Computed values

With GGA-PBEsol, we obtain for P1 Pt1 Si1 Zr1 (space group P4/nmm) a lattice constant a of 3.704 Å, a lattice constant c of 9.287 Å, a crystallographic density Dx of 9.000 g/cm3 and a mean nearest-neighbour (NN) spacing of 2.608 Å.
Calculations on Ge1 Si6 Sn1 (space group R3m) (+2.4% biaxial strain in the (0001) plane) with GGA-PBE yield a lattice constant a of 8.180 Å, a lattice constant c of 9.659 Å, a crystallographic density Dx of 3.203 g/cm3, a mean nearest-neighbour (NN) spacing of 2.433 Å, a shortest Ge nearest-neighbour distance of 2.482 Å and a longest Ge bond length in the first coordination shell of 2.595 Å.
Calculations on S1 Se1 Sn3 Te1 (space group P3m1) with r²SCAN yield a lattice constant a of 4.281 Å, a lattice constant c of 10.75 Å, a crystallographic density Dx of 5.792 g/cm3 and a mean nearest-neighbour (NN) spacing of 2.912 Å.
With GGA-PBE, we obtain for Mg1 Se2 Zn1 (space group P3m1) (P3m1 order with 25% unlike pairs) a lattice constant a of 4.139 Å, a lattice constant c of 13.58 Å, a crystallographic density Dx of 4.083 g/cm3 and a mean nearest-neighbour (NN) spacing of 2.516 Å.
With GGA-PBE, we obtain for B2 Mg1 O6 Zr1 (space group R-3) a lattice constant a of 4.791 Å, a lattice constant c of 15.34 Å, a crystallographic density Dx of 3.809 g/cm3 and a mean nearest-neighbour (NN) spacing of 1.538 Å.
Calculations on Ho2 Ir2 Mn15 (space group R-3m) with GGA-PBE yield a lattice constant a of 8.724 Å and a lattice constant c of 11.77 Å.
With GGA-PBEsol, we obtain for Al3 As1 Ga3 P5 (space group P3m1) (+1% biaxial strain in the (0001) plane) a lattice constant a of 3.909 Å, a lattice constant c of 19.05 Å, a crystallographic density Dx of 3.425 g/cm3, a mean nearest-neighbour (NN) spacing of 2.380 Å, a shortest Al nearest-neighbour distance of 2.375 Å and a longest Al bond length in the first coordination shell of 2.421 Å.
Calculations on HfSiC2 (space group P63mc) with GGA-PBEsol yield a lattice constant a of 3.345 Å, a lattice constant c of 10.72 Å, a crystallographic density Dx of 7.375 g/cm3 and a mean nearest-neighbour (NN) spacing of 1.945 Å.
Experimentally, BPO4 (I-4) has a = 4.332, c = 6.64 Å (high-cristobalite type, X-ray diffraction) and a density of 2.804 g/cm³ (tetragonal, X-ray density, grown by chemical transport). With r²SCAN, we obtain for cristobalite-type boron phosphate (space group I-4) a lattice constant a of 4.355 Å, a lattice constant c of 6.662 Å, a crystallographic density Dx of 2.781 g/cm3 and a mean nearest-neighbour (NN) spacing of 1.474 Å.
Calculations on Pt1 Si4 Ti3 (space group Pm) (-1% uniaxial strain along [001]) with GGA-PBEsol yield a lattice constant a of 4.938 Å, a lattice constant b of 3.731 Å, a lattice constant c of 6.266 Å, a crystallographic density Dx of 6.490 g/cm3, a mean nearest-neighbour (NN) spacing of 2.467 Å and a shortest Ti nearest-neighbour distance of 2.494 Å.
In the lab, GeO2 (P3221) shows a = 4.97, c = 5.65 Å (low-quartz structure, hexagonal) and a density of 4.228 g/cm³ (hexagonal, α-quartz type). With GGA-PBEsol, we obtain for α-quartz germanium dioxide (space group P3221) a lattice constant a of 4.988 Å, a lattice constant c of 5.692 Å, a crystallographic density Dx of 4.250 g/cm3, a mean nearest-neighbour (NN) spacing of 1.752 Å, a shortest Ge nearest-neighbour distance of 1.752 Å and a longest Ge bond length in the first coordination shell of 1.758 Å.
Calculations on S1 Se1 Zn2 (space group P3m1) with GGA-PBEsol yield a lattice constant a of 3.881 Å, a lattice constant c of 6.379 Å, a crystallographic density Dx of 4.826 g/cm3, a mean nearest-neighbour (NN) spacing of 2.352 Å, a shortest Se nearest-neighbour distance of 2.412 Å and a longest Se bond length in the first coordination shell of 2.446 Å.